Calculated properties

crystal  case  method  remark  result
bare Ru(0001) surface  reaction C6H17N2Si* + H2 → SiMe2(NMe2)2 + H* at a full inhibitor layer of bis(dimethylamino)dimethylsilane (bound by SiMe2(NMe2)2 → SiC6H17N2* + ½ H2; 1.9 per nm²), 1.57 nm² supercell, gas pressure 10 Pa  transition-state theory on optB88-vdW//r2SCAN+rVV10  r2SCAN+rVV10 missed its lab check on layers' densities and losses; the reference surface relaxed to a lower form  Arrhenius activation energy E$_a$ with the adsorbed state as initial state, T = 250 °C 0.42 eV; log10 of the first-order rate constant for reaction of the adsorbed species, in s⁻¹, at 250 °C 8.0; lg(k$_{rev}$/s⁻¹), T = 250 °C 5.3; k$_B$ T² d ln k$_{des}$/dT for the gaseous product at 250 °C 1.04 eV; log10(k$_{des}$/s⁻¹) of the gaseous product at 250 °C 11.3; log10 of the probability of reaction per gas-surface collision at 250 °C -5.7
bare W(110) surface  reaction Hf(NMe2)4 → C8H23HfN4* + H* (by C-H scission; Hf(NMe2)4 = tetrakis(dimethylamido)hafnium) at a full inhibitor layer of aniline (bound by aniline → C6H6N* + ½ H2; 2.0 per nm²), less one molecule per cell,, 1.48 nm² supercell, gas pressure 10 Pa  transition-state theory on r2SCAN+rVV10  not checked against measurements; an unconfirmed saddle; with estimated vibrations  Arrhenius activation energy E$_a$ with the adsorbed state as initial state, T = 250 °C 0.40 eV; base-10 logarithm of the Arrhenius A factor for reaction from the adsorbed precursor state in s⁻¹ at 250 °C 13.1; log10 of the first-order rate constant for reaction of the adsorbed species, in s⁻¹, at 250 °C 9.2; lg(k$_{rev}$/s⁻¹), T = 250 °C -3.9; log10 of the probability of reaction per gas-surface collision at 250 °C 0.0
bare Cu(111) surface  reaction [C2H4S]H* + RuO4 → [C2H4S]ORuO2(OH)* at a full inhibitor layer of ethanethiol (bound by EtSH → C2H5S* + ½ H2; 6.1 per nm²), 1.48 nm² supercell, gas pressure 10 Pa  transition-state theory on rev-vdW-DF2//r2SCAN+rVV10  not checked against measurements; each molecule is taken to wait as the bound ion; the adsorbed precursor is ionized, so this holds only at about one per cell; with estimated vibrations  Arrhenius activation energy E$_a$ with the adsorbed state as initial state, T = 250 °C 1.11 eV; log10 of the first-order rate constant for reaction of the adsorbed species, in s⁻¹, at 250 °C 0.9
4H-SiC(0001) slab with every top-layer silicon atom terminated by one OH group  reaction OH* + BuSH → SBu* + H2O (BuSH = butanethiol), 0.98 nm² supercell, gas pressure 10 Pa  transition-state theory on rev-vdW-DF2//r2SCAN+rVV10  this method missed its lab check on sticking probabilities; a higher saddle may lie on the way; on the hexagonally stacked one of this polytype's two terraces  Arrhenius activation energy E$_a$ with the adsorbed state as initial state, T = 250 °C 3.11 eV; log10 of the first-order rate constant for reaction of the adsorbed species, in s⁻¹, at 250 °C -19.5; lg(k$_{rev}$/s⁻¹), T = 250 °C -9.1; log10 of the probability of reaction per gas-surface collision at 250 °C -33.3
amorphous SiO$_2$ film surface with an areal OH density of 4.1/nm²  reaction [C4H10O3P]* + Ru(tmm)(CO)3 → [C4H10O3P]Ru(tmm)(CO)2* + CO (Ru(tmm)(CO)3 = tricarbonyl(trimethylenemethane)ruthenium) at a full inhibitor layer of butylphosphonic acid (bound by BuPO3H2 + OH* → PC4H10O3* + H2O; 3.4 per nm²), less one molecule per cell,, 1.45 nm² supercell, gas pressure 10 Pa  transition-state theory on r2SCAN+rVV10  not checked against measurements; an unconfirmed saddle; one patch of a glass that a learned potential made; the slab has a lower form; with estimated vibrations  Arrhenius activation energy E$_a$ with the adsorbed state as initial state, T = 250 °C 1.68 eV; base-10 logarithm of the Arrhenius A factor for reaction from the adsorbed precursor state in s⁻¹ at 250 °C 11.9; log10 of the first-order rate constant for reaction of the adsorbed species, in s⁻¹, at 250 °C -4.2; lg(k$_{rev}$/s⁻¹), T = 250 °C 8.6; log10 of the probability of reaction per gas-surface collision at 250 °C -16.1
pristine (100) surface of TiN  reaction Ru(chd)(CO)3 → Ru(chd)(CO)2* + CO* (Ru(chd)(CO)3 = tricarbonyl(1,3-cyclohexadiene)ruthenium) at a full inhibitor layer of pyridine (bound by pyridine → C5H4N* + ½ H2; 4.5 per nm²), 1.78 nm² supercell, gas pressure 10 Pa  transition-state theory on optB88-vdW//r2SCAN+rVV10  not checked against measurements; a higher saddle may lie on the way; from a constrained structure, not a true saddle; its electronic state is in doubt; with estimated vibrations  Arrhenius activation energy E$_a$ with the adsorbed state as initial state, T = 250 °C 2.08 eV; log10 of the first-order rate constant for reaction of the adsorbed species, in s⁻¹, at 250 °C -8.7; lg(r$_f$ / s⁻¹) per site, reverse reaction excluded, T = 250 °C -17.3
amorphous Al2O3 with 7.2 OH per nm²  reaction [C11H19O2]* + Mo(CO)6 → [C11H19O2]Mo(CO)5* + CO at a full inhibitor layer of 2,2,6,6-tetramethyl-3,5-heptanedione (enol) (bound by Hthd + OH* → C11H19O2* + H2O; 1.8 per nm²), 1.11 nm² cell, gas at 10 Pa  transition-state theory on ωB97M-V//r2SCAN+rVV10  not checked against measurements; one patch of a glass that a learned potential made; the slab has a lower form; with estimated vibrations  Arrhenius activation energy E$_a$ with the adsorbed state as initial state, T = 250 °C 1.94 eV; log10 of the first-order rate constant for reaction of the adsorbed species, in s⁻¹, at 250 °C -6.4; lg(k$_{rev}$/s⁻¹), T = 250 °C 6.5; log10 of the probability of reaction per gas-surface collision at 250 °C -19.5
amorphous HfO$_2$ film surface with an areal OH density of 6.7/nm²  reaction Hf(NMe2)4 → HfC8H24N4(H)* (in which the surface's O-H bond parts, with what it took from the surface in brackets; Hf(NMe2)4 = tetrakis(dimethylamido)hafnium) at a full inhibitor layer of chlorotrimethylsilane (bound by SiMe3Cl + H* → SiC3H9* + HCl; 2.5 per nm²), 1.19 nm² supercell, gas pressure 10 Pa  transition-state theory on rev-vdW-DF2//r2SCAN+rVV10  not checked against measurements; one patch of a glass that a learned potential made; with estimated vibrations  Arrhenius activation energy E$_a$ with the adsorbed state as initial state, T = 250 °C 0.39 eV; log10 of the first-order rate constant for reaction of the adsorbed species, in s⁻¹, at 250 °C 7.1; lg(r$_f$ / s⁻¹) per site, reverse reaction excluded, T = 250 °C -4.6
non-crystalline Si$_3$N$_4$ with 4.3 surface NH$_2$ and 4.3 surface NH per square nanometer  reaction [C5H7O2]* + Ti(NMe2)4 → NMe2* + [C5H7O2]Ti(NMe2)3 (Ti(NMe2)4 = tetrakis(dimethylamido)titanium) at a full inhibitor layer of acetylacetone (enol) (bound by Hacac + NH2* → C5H7O2* + NH3; 3.4 per nm²), 1.16 nm² supercell, gas pressure 10 Pa  transition-state theory on HSE06-D3(BJ)//r2SCAN+rVV10  not checked against measurements; from a constrained structure, not a true saddle; its edge-sharing tetrahedra may be unusually reactive; one patch of a glass that a learned potential made; the slab has a lower form; with estimated vibrations  Arrhenius activation energy E$_a$ with the adsorbed state as initial state, T = 250 °C 5.76 eV; log10 of the first-order rate constant for reaction of the adsorbed species, in s⁻¹, at 250 °C -44.7; log10 of the probability of reaction per gas-surface collision at 250 °C -57.4
bare Mo(110)  reaction [C6H5N]H* + MoO2Br2 → [C6H5N]MoO2Br* + HBr at a full inhibitor layer of aniline (bound by aniline → C6H6N* + ½ H2; 2.6 per nm²), 1.54 nm² cell, gas at 10 Pa  transition-state theory on optB88-vdW//r2SCAN+rVV10  not checked against measurements; with estimated vibrations  Arrhenius activation energy E$_a$ with the adsorbed state as initial state, T = 400 °C 1.43 eV; log10 of the first-order rate constant for reaction of the adsorbed species, in s⁻¹, at 400 °C 2.5; lg(k$_{rev}$/s⁻¹), T = 400 °C 7.1; log10(k$_{des}$/s⁻¹) of the gaseous product at 400 °C 13.1; log10 of the probability of reaction per gas-surface collision at 400 °C -8.8
Cu$_2$O(100) slab with 5.6 bridge-bonded OH per nm² (native Cu oxide model)  reaction O-H* + WF6 → O-WF5* + HF, 1.43 nm² supercell, gas pressure 10 Pa  transition-state theory on r2SCAN+rVV10  this method missed its lab check on sticking probabilities  Arrhenius activation energy E$_a$ with the adsorbed state as initial state, T = 250 °C 0.52 eV; base-10 logarithm of the Arrhenius A factor for reaction from the adsorbed precursor state in s⁻¹ at 250 °C 12.9; log10 of the first-order rate constant for reaction of the adsorbed species, in s⁻¹, at 250 °C 7.9; lg(k$_{rev}$/s⁻¹), T = 250 °C -0.3; log10 of the probability of reaction per gas-surface collision at 250 °C -2.1
hydroxylated monoclinic ZrO2(-111), with 4.5 bridging OH per nm²  reaction O-H* + Ru(EtCp)2 → O-Ru(EtCp)* + EtCpH (Ru(EtCp)2 = bis(ethylcyclopentadienyl)ruthenium) at a full inhibitor layer of ethanol (bound by EtOH + OH* → C2H5O* + H2O; 4.5 per nm²), less one molecule per cell,, 1.33 nm² cell, gas at 10 Pa  transition-state theory on r2SCAN+rVV10  not checked against measurements; with estimated vibrations  Arrhenius activation energy E$_a$ with the adsorbed state as initial state, T = 250 °C 2.31 eV; base-10 logarithm of the Arrhenius A factor for reaction from the adsorbed precursor state in s⁻¹ at 250 °C 12.5; log10 of the first-order rate constant for reaction of the adsorbed species, in s⁻¹, at 250 °C -9.7; lg(k$_{rev}$/s⁻¹), T = 250 °C 8.3; k$_B$ T² d ln k$_{des}$/dT for the gaseous product at 250 °C 0.96 eV; log10(A$_{des}$ / s⁻¹) for the gaseous product at 250 °C 20.0